First-principles data

| Formula | Symmetry | System | Theory | Remark | Result | measured |
|---|---|---|---|---|---|---|
| ordered SnSi1.5Ge0.5C2 | R3m | - | DFT (PBEsol) | - | elastic Debye temperature 538.7 K | - |
| F8 Ge2 Ti1 | C2/m | - | rVV10 | doubtful | mean electron mass 5.47 electron masses | - |
| Ag1 Sc1 Y2 | P4mm | - | HSEsol | - | volume 26 Å³ per atom | - |
| ordered Cd0.75Zn0.25S0.25Te0.75 | P3m1 | - | r2SCAN+SOC | - | energy of formation -0.6 eV per atom | - |
| Bi1 Cs1 K1 Sc1 Te4 | P2/m | - | PET-OMAD-S (machine-learned potential) | - | energy of formation -0.9 eV per atom | - |
| rutile magnesium difluoride | - | started as rutile | GW (G0W0@r2SCAN) | - | calculated band gap 11.9 eV | band gap 12.0 eV |
| S1 Se1 Zr1 | P2_1/m | +1.5% biaxial strain in the (100) plane | DFT-LDA | - | volume 23 Å³ per atom | - |
| ordered GaP0.4Sb0.6 | R3m | - | HSE06 hybrid DFT | - | volume 25 Å³ per atom | - |
| Cr2 Ni1 | Fmmm | - | r2SCAN meta-GGA | - | volume 11 Å³ per atom | - |
| CuRh2 | P-3m1 | on the lattice of IrRh2 | r2SCAN meta-GGA | - | resistivity from phonons at 300 K (in the basal plane) 8.830 μΩ cm; resistivity from phonons at 300 K (along c) 9.604 μΩ cm; electron-phonon coupling constant λ 0.315; electrons' mean free path at 300 K 7.429 nm | - |
| Hf1 Pt1 Se6 Sn1 | R3 | +2.4% biaxial strain in the (0001) plane, other dimensions held | r2SCAN+D3(BJ) | - | mean distance to the nearest neighbour 2.580 Å; shortest distance from Pt to its first shell of neighbours 2.541 Å; longest distance from Pt to its first shell of neighbours 2.541 Å | - |
| InAl3PSb3 | R3m | - | HSE06 hybrid DFT | without LO-TO splitting | top optical phonon 426 cm⁻¹ | - |
| ordered MgSe0.2Te0.8 | I-4m2 | - | PBEsol+D3(BJ) | - | energy of formation -0.8 eV per atom | - |
| HfNiCuSi2 | I-4m2 | - | SevenNet-0 (machine-learned potential) | - | bulk modulus 156 GPa | - |
| Mo3 Ti1 | Fm-3m | - | MS0 | - | calculated band gap 0.0 eV | - |
| NaBa4CuC2O10 | I-42m | at 12 GPa | DFT (PBEsol) | - | volume 13 Å³ per atom | - |